Simulation summary

When Pt4CuAl7 in R3m is calculated with GGA-PBEsol, the average DOS within approximately ±0.4 eV of the Fermi level is 0.389 states/eV per atom.